formula & system & theory & remark & result \\
\hline
monoclinic HfO₂(-111) hydroxylated to 2.3 bridged and 2.3 terminal OH groups/nm² & surface Hf atom (bonded to 6 O, and to O of the adsorbate; 1.6 Å below the adsorbate-free surface's top heavy atom) beside the adsorbed product of the step O-H* + VOCl3 → O-VOCl2* + HCl, 0.76 nm⁻² coverage & r2SCAN ΔSCF on r2SCAN+rVV10 geometries & its lab check passed, but had no case like this; its calibration, in a metal, may not carry over; the product may have lower forms; less sure for a transition metal in a compound & core-level Hf 4f7/2 binding energy (from the vacuum level of the adsorbate-free surface, calibrated to one measured line) 21.44 eV \\
SiH₂I₂* dissociation to SiH₂I* + I* on the Ru/Si termination of CsCl-type RuSi(110), I-precovered at 5.1 nm⁻² & simulation cell of 0.97 nm² in the surface plane & rev-vdW-DF2 & not checked against measurements & reaction energy (each species adsorbed separately) -0.40 eV \\
amorphous Ta3N5 & reaction Ta-N + CH3OH → Ta-OCH3 + H-N of one molecule with one Ta-N bond, at one 2.11 Å bond picked for a low transition state, with the attacked Ta bonded to 6 N, and the leaving N to 4 Ta at angles of 95°, 119° and 148° to the bond & PBE0-D3(BJ) on r2SCAN+rVV10 geometries & the same calculation in r2SCAN+rVV10 missed its lab check on reaction energies; a learned potential made the glass; other bonds change too; the search is unsure in glasses with a metal; the attacked bond doesn't fully break & reaction energy (from the free gas and the empty glass, negative if favourable) 0.10 eV \\
aluminum nitride & Nᵢ, total magnetic moment 2 μB for q = +1 and 1 μB for q = 0 & HSE06 + one-dimensional multiphonon theory & such values missed their lab check badly, and real capture can be far faster & direct multiphonon capture cross-section at 300 K (hole capture at charge 0) 2.6e-18 cm²; direct multiphonon capture cross-section at 150 K (hole capture at charge 0) 2.4e-18 cm²; direct multiphonon capture cross-section at 450 K (hole capture at charge 0) 3.6e-18 cm²; direct multiphonon capture coefficient at 300 K (hole capture at charge 0) 2.4e-11 cm³/s; activation energy of the capture cross-section near 300 K (hole capture at charge 0) 0.02 eV \\
individual Sb atom on the (100) surface of Ta & - & RPBE & the same calculation in r2SCAN+rVV10 missed its lab check on barriers & hopping diffusion barrier in the easiest direction 1.756 eV \\
surface reaction Co(CO)₂(NO)_ads → Co(CO)(NO)_ads + CO_ads at the Co/Si-terminated (110) surface of CoSi₂ & - & harmonic transition-state theory on rev-vdW-DF2 & this method missed its lab check on barriers; the saddle has no imaginary mode on a rigid slab & log10 of the forward rate constant in s⁻¹ (200 °C) 12.3; log10 of the forward rate constant in s⁻¹ (300 °C) 12.3; log10 of the forward rate constant in s⁻¹ (400 °C) 12.3; log10 of the backward rate constant in s⁻¹ (300 °C, per site at unit coverages) 8.0 \\
reaction (CH3)2NNH2* → N(CH3)2* + NH2* on Ir(111) precovered with 1.9 hfac per nm² & 1.61 nm² cell, hfac: hexafluoroacetylacetonate & rev-vdW-DF2 & - & N-N distance in the transition state (breaking bond) 2.10 Å; magnitude of the transition state's imaginary frequency (rigid slab) 82 cm-1; net Bader charge on the adsorbate in the transition state 0.09 e; zero-point correction to the forward barrier -0.13 eV \\
amorphous-state HfF₄ & ligand transfer F* + SiCl(CH3)3 → Cl* + SiF(CH3)3, which hands Cl to a top Hf atom (originally bonded to 6 F), lateral cell area of 1.39 nm² & r2SCAN+rVV10 & one site of one small amorphous model & length of the new Cl-Hf bond in the product 2.32 Å \\